LDA run on BaCaAs2 (P-6m2, #187), -2% uniaxial deformation along [1-100] finished: V/N = 29.1 A^3/atom
N12-SX run on ScRhPt2 (P4/mmm) finished: density of electronic states g(E) within roughly 0.2 eV on either side of the Fermi level = 0.441 states/eV per atom, average band velocity magnitude at EF = 6.738 10⁵ m/s
PBEsol run on Nb5Si (Cmmm, #65) finished: V/N = 16.8 A^3/atom
HSE06 run on AgCd2GaO4 (I-42m, #121) (remark: doubtful) finished: calculated Eg = 1.12 eV
GAM run on MoVC (P2_1/m, #11) finished: ΔHf = 0.00 eV/atom
r2SCAN run on chalcopyrite MgGeP2 finished: elastic tensor component C44 = 51.33 GPa, VRH Poisson's ratio = 0.288, vL (polycrystal) = 6.326 km s⁻¹, transverse wave speed cT in a polycrystalline solid = 3.451 km s⁻¹, θD from elastic constants = 409.0 K
SOGGA run on FeSeS (Pmn2_1, #31) (remark: doubtful) finished: average high-frequency dielectric constant = 22.80, orientationally averaged refractive index in the long-wavelength limit = 4.775
PBEsol run on TiNb2Rh3 (P4/mmm, #123) finished: bulk modulus B = 234 GPa
r2SCAN run on Ag2O3 (Fdd2, #43), -3% (100) biaxial strain, out-of-plane dimension fixed (remark: without LO-TO splitting) finished: highest phonon wavenumber at q = 0 (without LO–TO splitting) = 618 cm-1
PBEsol run on MoCoP (P-62m, #189) finished: V/N = 11.8 A^3/atom
DD-RSH-CAM run on Sn3S2Se4 (P3m1, #156) finished: calculated Eg = 1.49 eV
r2SCAN run on Zn2TeS (Pmc2_1, #26) finished: max. Γ phonon freq. (computed cell) = 300.0 cm-1, enthalpy of mixing ΔH_mix from the P63mc end members ZnS and ZnTe = 46.55 meV/atom